DFT results

* tetragonal MoGeSi [I4mm], [110] axis strained uniaxially by +4.5%: GGA-PBE strain-induced change in total energy 30.15 meV per atom, stress along the uniaxial loading direction (positive for tension) 14.33 GPa
* AlSb [F-43m], +3% uniaxial strain along [001]: SevenNet-0 (machine-learned potential) strain-induced change in total energy 3.387 meV per atom, stress along the uniaxial loading direction (positive for tension) 1.230 GPa
* trigonal Ga4Te3Se [P3m1], +2.25% (0001) biaxial strain, out-of-plane dimension fixed: PET-OMAD-S+D3(BJ) (machine-learned potential) strain-induced change in total energy 8.506 meV per atom, ⟨σ∥⟩ (tension positive) 2.143 GPa
* monoclinic Ti2ZrMoC4 [C2/m], +2.25% (001) biaxial strain, out-of-plane dimension fixed: PET-OMat-S (machine-learned potential) strain-induced change in total energy 20.18 meV per atom, ⟨σ∥⟩ (tension positive) 12.52 GPa
* Mo4S5Se3 [P3m1], +2% biaxial strain in the (0001) plane, other dimensions held: GFN1-xTB (tight binding) (remark: doubtful: it relaxed to a cell whose proportions differ from the given one's by over 8%) strain-induced change in total energy 7.954 meV per atom, ⟨σ∥⟩ (tension positive) 3.272 GPa
* CaMgF4 [P4/mmm], +1% biaxial strain in the (100) plane: GGA-PBE strain-induced change in total energy 0.768 meV per atom, ⟨σ∥⟩ (tension positive) 1.409 GPa
* cubic LiMg2Pt [Fm-3m], +1% (001) biaxial strain, out-of-plane dimension fixed: PET-OMAD-S (machine-learned potential) strain-induced change in total energy 1.511 meV per atom, ⟨σ∥⟩ (tension positive) 1.477 GPa
* orthorhombic WMo [Imma], [010] axis strained uniaxially by -1.2%: PET-MAD-S 1.6 (machine-learned potential) strain-induced change in total energy 1.939 meV per atom, stress along the uniaxial loading direction (positive for tension) -3.259 GPa
* In2AsP [P-4m2], +1.2% biaxial strain in the (001) plane: PET-OMAD-S (machine-learned potential) strain-induced change in total energy 1.759 meV per atom, ⟨σ∥⟩ (tension positive) 0.876 GPa
* WMoS2Te2 [P-6m2], +1.5% biaxial strain in the (0001) plane: PBE+D3(BJ) strain-induced change in total energy 6.039 meV per atom, ⟨σ∥⟩ (tension positive) 3.024 GPa
* Hf3ZrNb2N6 [P3m1], +1.2% biaxial strain in the (0001) plane: GGA-PBE (remark: doubtful) strain-induced change in total energy 4.026 meV per atom
* rhombohedral GeBiSbTe4 [R3m], [1-100] axis strained uniaxially by +0.8%: DFT-LDA strain-induced change in total energy 0.262 meV per atom, stress along the uniaxial loading direction (positive for tension) 0.327 GPa
* hcp Mg, [11-20] axis strained uniaxially by +2.25%: PBE+D2 (remark: doubtful) strain-induced change in total energy -0.050 meV per atom
* SnTe, ultrathin sheet, uniaxial ΔL/L0 = -1.5% along the in-plane direction orthogonal to a shortest lattice vector: PET-OMat-S (machine-learned potential) strain-induced change in total energy 0.882 meV per atom, σ2D (uniaxial, tensile positive) -0.350 N/m
* trigonal Hg2SeTe [P3m1], [11-20] axis strained uniaxially by +2%: Stillinger-Weber (force field) strain-induced change in total energy 1.718 meV per atom, stress along the uniaxial loading direction (positive for tension) 0.884 GPa
* trigonal CdZnTe2 [P3m1], [11-20] axis strained uniaxially by -0.75%: GGA-PBE strain-induced change in total energy 0.312 meV per atom, stress along the uniaxial loading direction (positive for tension) -0.339 GPa